{"compound": "rhodochrosite (MnCO3)", "space_group": "R-3c", "system": "under biaxial strain of -1% in the (10-10) plane", "method": "LDA+U", "magnetization M [Bohr magnetons per atom]": 0.00}
{"compound": "Mn2RuPtP2", "space_group": "Pmn2_1", "method": "r2SCAN", "magnetization M [Bohr magnetons per atom]": 1.07}
{"compound": "MoVS2Se2", "space_group": "P-6m2", "method": "PBE+D3(BJ)", "magnetization M [Bohr magnetons per atom]": 0.11}
{"compound": "Co6GeSi5", "space_group": "Pmm2", "system": "-2.25% axial strain in the [001] direction", "method": "PBE", "magnetization M [Bohr magnetons per atom]": 0.19}
{"compound": "Na3FeAl9Si5", "space_group": "P-62m", "method": "PBE", "magnetization M [Bohr magnetons per atom]": 0.00}
{"compound": "FeB", "space_group": "Pnma", "system": "-4.5% axial strain in the [100] direction", "measured": "unstrained FeB (Pnma): saturation moment per atom 0.56 μB (extrapolated to 0 K)", "method": "PBE", "magnetization M [Bohr magnetons per atom]": 0.52}
{"compound": "CrFeO3", "space_group": "R32", "system": "+1.5% biaxial strain in the (11-20) plane", "method": "PW91", "magnetization M [Bohr magnetons per atom]": 0.00}
{"compound": "TiTaRuCo", "space_group": "Pmmm", "system": "at the lattice parameters of TiTaRuAl", "method": "LDA", "magnetization M [Bohr magnetons per atom]": 0.32}
{"compound": "Mn2OTe", "space_group": "P3m1", "method": "PBE", "magnetization M [Bohr magnetons per atom]": 2.14}
{"compound": "ThFe2", "space_group": "Fd-3m", "system": "under 6 GPa pressure", "method": "PBEsol", "magnetization M [Bohr magnetons per atom]": 0.86}
{"compound": "ReMoS4", "system": "nanosheet, at the lattice parameters of ReMoSe4", "method": "PBEsol", "magnetization M [Bohr magnetons per atom]": 0.05}
{"compound": "Gd3RuRh", "space_group": "P6_3/m", "method": "PBE+U", "magnetization M [Bohr magnetons per atom]": 4.39}
{"compound": "Ba2RuNbO6", "space_group": "P4/mmm", "system": "at 1.5 GPa", "method": "PBE", "magnetization M [Bohr magnetons per atom]": 0.01}
{"compound": "RbNa2NiF5", "space_group": "P4/mbm", "method": "PBE+U", "magnetization M [Bohr magnetons per atom]": 0.22}
{"compound": "ScFe4Si2", "space_group": "P4_2/mnm", "method": "PBE", "magnetization M [Bohr magnetons per atom]": 0.56}
{"compound": "Re6Pb2MnO18", "space_group": "R-3m", "method": "r2SCAN", "magnetization M [Bohr magnetons per atom]": 0.31}
{"compound": "FeRu", "space_group": "Pm-3m", "system": "-1% biaxial strain in the (001) plane", "method": "PBEsol", "magnetization M [Bohr magnetons per atom]": 0.00}
{"compound": "MnFePd6", "space_group": "P4/mmm", "system": "under biaxial strain of +1.5% in the (001) plane", "method": "RPBE", "magnetization M [Bohr magnetons per atom]": 1.09}
{"compound": "H2CoO2", "space_group": "P-3m1", "system": "under biaxial strain of +0.8% in the (0001) plane", "method": "rev-vdW-DF2", "magnetization M [Bohr magnetons per atom]": 0.60}
{"compound": "YCr5Fe7", "space_group": "Imm2", "system": "under biaxial strain of -2% in the (001) plane", "method": "rSCAN", "remark": "doubtful", "magnetization M [Bohr magnetons per atom]": 0.73}
{"compound": "WVS3Te", "space_group": "P3m1", "method": "LDA", "magnetization M [Bohr magnetons per atom]": 0.00}
{"compound": "NiPS3", "system": "nanosheet", "method": "MS2", "remark": "not the ground state", "magnetization M [Bohr magnetons per atom]": 0.40}
{"compound": "Fe2SSe", "space_group": "P2_1/m", "method": "r2SCAN", "magnetization M [Bohr magnetons per atom]": 0.01}
{"compound": "Co8Si3Ge", "space_group": "Pm", "system": "under biaxial strain of +1.5% in the (001) plane", "method": "r2SCAN", "magnetization M [Bohr magnetons per atom]": 0.55}